With r²SCAN, we obtain for spinel CdIn$_{2}$Se$_{4}$ a r2SCAN starting-point direct band gap of 0.86 eV. In experiments on CdIn2Se4 (α, P-42m), the smallest direct gap is 1.64 eV (optical absorption). Calculations on NbSe$_{2}$Cl$_{2}$ (C2/m) with r²SCAN+rVV10 yield a total magnetic moment per atom of 0.00 μB per atom.